First-principles data

ordered In0.75Ga0.25P(010) [Cm], slab thickness = 4.1 Å by PBEsol -> ionization potential (IP) 5.4 eV
FeB-type TiSi(100) [Pnma], slab thickness = 12.8 Å by LDA -> average nearest-neighbor distance ⟨dNN⟩ 2.433 Å, distance between the top and bottom atomic planes of the slab 11.22 Å, separation of the closest pair of atoms 2.352 Å
CdI2-type HfS2 by GLLB-SC -> harmonic average of the effective mass of holes over crystal directions 0.859 m₀
HfZrSi2O8 [I-4m2], Al replacing Si (site 1 of 2), doped with 12.5% aluminum by PBE (remark: doubtful: the moment doesn't fit the electron count, so bands are partly filled on this k-mesh) -> cell spin magnetic moment 0.773 μ_B, largest atomic spin magnetic moment 0.041 μ_B